Task: estimate the DFT-r2SCAN result for Ta2Ru5ZnB2 (#127).
Answer: B 2p orbital occupancy per atom 2.5 and DOS-weighted average of E − E_F over occupied B 2p states -4.49 eV

Task: estimate the DFT-r2SCAN result for GdIrIn (#189).
Answer: In 5s orbital occupancy per atom 1.1, DOS-weighted average of E − E_F over occupied In 5s states -6.04 eV, In 5p orbital occupancy per atom 2.0 and DOS-weighted average of E − E_F over occupied In 5p states -2.92 eV

Q: What does DFT-r2SCAN give for Pt2AgAu (#166)?
A: The Pt 5d orbital occupancy per atom is 9.1, the DOS-weighted average of E − E_F over occupied Pt 5d states is -2.78 eV, the Ag 4d orbital occupancy per atom is 9.8, the DOS-weighted average of E − E_F over occupied Ag 4d states is -4.41 eV, the Au 5d orbital occupancy per atom is 9.7 and the DOS-weighted average of E − E_F over occupied Au 5d states is -4.19 eV.

Q: What does DFT-r2SCAN give for Ca2Rh5InGe2 (P4/mbm)?
A: The Rh 4d orbital occupancy per atom is 8.6, the DOS-weighted average of E − E_F over occupied Rh 4d states is -2.24 eV, the In 5s orbital occupancy per atom is 1.2, the DOS-weighted average of E − E_F over occupied In 5s states is -6.09 eV, the In 5p orbital occupancy per atom is 2.2 and the DOS-weighted average of E − E_F over occupied In 5p states is -2.72 eV.

Q: What does DFT-r2SCAN give for BaBi(SeO3)2Cl (Cmc21)?
A: The Se 4p orbital occupancy per atom is 2.1, the Se 4p-band center vs. VBM (occupied states) is -4.59 eV, the Cl 3p orbital occupancy per atom is 5.7, the Cl 3p-band center vs. VBM (occupied states) is -1.14 eV, the O 2p orbital occupancy per atom is 4.9 and the O 2p-band center vs. VBM (occupied states) is -2.47 eV.

Q: What does DFT-r2SCAN give for TlPdRhF6 (#149)?
A: The Tl 6s orbital occupancy per atom is 1.9, the Tl 6s-band center vs. VBM (occupied states) is -2.62 eV, the Tl 6p orbital occupancy per atom is 0.3, the Tl 6p-band center vs. VBM (occupied states) is -4.49 eV, the Pd 4d orbital occupancy per atom is 8.3 and the Pd 4d-band center vs. VBM (occupied states) is -2.16 eV.

Q: What does DFT-r2SCAN give for La2Sn3 (#127)?
A: The Sn 5p orbital occupancy per atom is 2.6 and the DOS-weighted average of E − E_F over occupied Sn 5p states is -2.44 eV.

Task: estimate the DFT-r2SCAN result for Pd8PtAl2 (#12).
Answer: Pd 4d orbital occupancy per atom 9.3, DOS-weighted average of E − E_F over occupied Pd 4d states -2.74 eV, Pt 5d orbital occupancy per atom 9.0, DOS-weighted average of E − E_F over occupied Pt 5d states -3.27 eV, Al 3p orbital occupancy per atom 2.0 and DOS-weighted average of E − E_F over occupied Al 3p states -4.03 eV

Task: estimate the DFT-r2SCAN result for Sc7Au2Se2 (#44).
Answer: Sc 3d orbital occupancy per atom 1.9, DOS-weighted average of E − E_F over occupied Sc 3d states -1.82 eV, Au 5d orbital occupancy per atom 9.5, DOS-weighted average of E − E_F over occupied Au 5d states -5.51 eV, Se 4p orbital occupancy per atom 4.8 and DOS-weighted average of E − E_F over occupied Se 4p states -5.03 eV

Q: What does DFT-r2SCAN give for KLuTa6Cl18 (#146)?
A: The K 3p orbital occupancy per atom is 6.0, the K 3p-band center vs. VBM (occupied states) is -14.68 eV, the Lu 5d orbital occupancy per atom is 1.7, the Lu 4f orbital occupancy per atom is 14, the Lu 4f-band center vs. VBM (occupied states) is -5.54 eV and the Ta 5d orbital occupancy per atom is 3.5.

Task: estimate the DFT-r2SCAN result for YPd2Zn2 (#139).
Answer: Y 4d orbital occupancy per atom 2.0, DOS-weighted average of E − E_F over occupied Y 4d states -2.52 eV, Pd 4d orbital occupancy per atom 9.5, DOS-weighted average of E − E_F over occupied Pd 4d states -3.39 eV, Zn 3d orbital occupancy per atom 10 and DOS-weighted average of E − E_F over occupied Zn 3d states -7.43 eV

Q: What does r2SCAN+rVV10 give for Rb4YAc3S8 (#166)?
A: The Rb 4p orbital occupancy per atom is 6.0, the Rb 4p-band center vs. VBM (occupied states) is -9.78 eV, the Y 4d orbital occupancy per atom is 1.6, the Ac 6d orbital occupancy per atom is 1.8, the Ac 5f orbital occupancy per atom is 0.5 and the Ac 5f-band center vs. VBM (occupied states) is -1.89 eV.

Q: What does DFT-r2SCAN give for NiRh3B3 (#148)?
A: The Ni 3d orbital occupancy per atom is 8.8, the DOS-weighted average of E − E_F over occupied Ni 3d states is -2.56 eV, the Rh 4d orbital occupancy per atom is 8.1, the DOS-weighted average of E − E_F over occupied Rh 4d states is -3.44 eV, the B 2p orbital occupancy per atom is 2.4 and the DOS-weighted average of E − E_F over occupied B 2p states is -5.27 eV.

Task: estimate the DFT-r2SCAN result for La2Pd5Zn2 (#123).
Answer: La 5d orbital occupancy per atom 2.2, DOS-weighted average of E − E_F over occupied La 5d states -2.94 eV, La 4f orbital occupancy per atom 0.2, DOS-weighted average of E − E_F over occupied La 4f states -2.36 eV, Pd 4d orbital occupancy per atom 9.3 and DOS-weighted average of E − E_F over occupied Pd 4d states -3.12 eV

Task: estimate the r2SCAN+rVV10 result for C2H18CdN2O12S2 (#2).
Answer: C 2p orbital occupancy per atom 2.9, C 2p-band center vs. VBM (occupied states) -4.80 eV, S 3p orbital occupancy per atom 1.2, S 3p-band center vs. VBM (occupied states) -5.69 eV, O 2p orbital occupancy per atom 5.0 and O 2p-band center vs. VBM (occupied states) -2.86 eV

Q: What does DFT-r2SCAN give for RbLiMgO2 (C2/m)?
A: The Rb 4p orbital occupancy per atom is 6.0, the Rb 4p-band center vs. VBM (occupied states) is -10.02 eV, the O 2p orbital occupancy per atom is 5.5 and the O 2p-band center vs. VBM (occupied states) is -0.89 eV.

Task: estimate the DFT-r2SCAN result for PdAgZnGa (#216).
Answer: Ga 4s orbital occupancy per atom 1.3, DOS-weighted average of E − E_F over occupied Ga 4s states -7.24 eV, Ga 4p orbital occupancy per atom 2.8 and DOS-weighted average of E − E_F over occupied Ga 4p states -3.70 eV

Q: What does DFT-r2SCAN give for Hf3Cu4Ga4 (#71)?
A: The Ga 4p orbital occupancy per atom is 2.7 and the DOS-weighted average of E − E_F over occupied Ga 4p states is -2.91 eV.

Task: estimate the r2SCAN+rVV10 result for ScPSe3S (#2).
Answer: Sc 3d orbital occupancy per atom 1.6, Sc 3d-band center vs. VBM (occupied states) -2.36 eV, P 3p orbital occupancy per atom 2.9, Se 4p orbital occupancy per atom 4.4, Se 4p-band center vs. VBM (occupied states) -2.42 eV and S 3p orbital occupancy per atom 4.6

Task: estimate the r2SCAN+U+rVV10 result for Tl2CuCrBr6 (#225).
Answer: Tl 6s orbital occupancy per atom 2.0, Tl 6s-band center vs. VBM (occupied states) -4.13 eV, Tl 6p orbital occupancy per atom 0.8, Cu 3d orbital occupancy per atom 9.7, Cu 3d-band center vs. VBM (occupied states) -1.10 eV and Cr 3d orbital occupancy per atom 4.6

Q: What does r2SCAN+rVV10 give for Y8PTe4S3 (#166)?
A: The Y 4d orbital occupancy per atom is 2.2, the P 3p orbital occupancy per atom is 3.9, the DOS-weighted average of E − E_F over occupied P 3p states is -3.63 eV, the Te 5s orbital occupancy per atom is 1.6, the DOS-weighted average of E − E_F over occupied Te 5s states is -12.45 eV and the Te 5p orbital occupancy per atom is 4.6.

Q: What does DFT-r2SCAN give for SrLa5Mg6 (Immm)?
A: The La 5d orbital occupancy per atom is 2.8, the DOS-weighted average of E − E_F over occupied La 5d states is -1.06 eV, the La 4f orbital occupancy per atom is 0.1 and the DOS-weighted average of E − E_F over occupied La 4f states is -0.59 eV.

Q: What does r2SCAN+rVV10 give for Pr2BC (#12)?
A: The Pr 5d orbital occupancy per atom is 2.0, the DOS-weighted average of E − E_F over occupied Pr 5d states is -1.96 eV, the B 2p orbital occupancy per atom is 2.3, the C 2p orbital occupancy per atom is 3.2 and the DOS-weighted average of E − E_F over occupied C 2p states is -3.14 eV.

Task: estimate the DFT-r2SCAN result for NbIrP (P-62m).
Answer: Nb 4d orbital occupancy per atom 4.4, DOS-weighted average of E − E_F over occupied Nb 4d states -2.96 eV, Ir 5d orbital occupancy per atom 7.9, DOS-weighted average of E − E_F over occupied Ir 5d states -3.87 eV, P 3p orbital occupancy per atom 3.5 and DOS-weighted average of E − E_F over occupied P 3p states -5.80 eV